Computed values

When the (11-20) InGaP2 surface (P3m1) (film thickness 6.0 Å) is calculated with PBE+D3, the E_vac − E_VBM is 5.52 eV.

When Ti2NbTa2C5 (C2/m) is calculated with r²SCAN, the average DOS within approximately ±0.4 eV of the Fermi level is 0.301 states/eV per atom.